{"compound": "HfZrTi2N4", "space_group": "P2/m", "system": "2 + 2 superlattice", "method": "DFT-LDA", "atomic volume [Å³ per atom]": 10.3}